DFT results

InBN2 (R3m)
functional: PBEsol
mean electron mass: 0.17 m_e

Hf4CoIr3Sb4 (P-43m), -1.5% uniaxial strain along [111]
functional: r2SCAN
mean electron mass: 1.72 m_e

GeSi3 (R3m), -2.4% uniaxial strain along [0001]
functional: GFN1-xTB (tight binding)
remark: doubtful: the gap is so narrow that the bands may be inverted
mean electron mass: 0.32 m_e

monoclinic Li2ZrO3 (C2/c)
functional: PBE
mean electron mass: 0.77 m_e